DFT results

When monoclinic Sn₃SeTeS [No. 5] is calculated with N12 (remark: doubtful: the cell and its end members may not have kept one structure), the energy of mixing from Sn3SeTe2 and Sn3SeS2 in the Immm structure is 16.75 meV/atom.
We ran HSE06 hybrid DFT on Sn$_6$Se$_2$TeS$_3$ [No. 5] (remark: doubtful: the cell and its end members may not have kept one structure) and found that its energy of mixing from Sn3SeTe2 and Sn3SeS2 in the Immm structure is 4.077 meV/atom.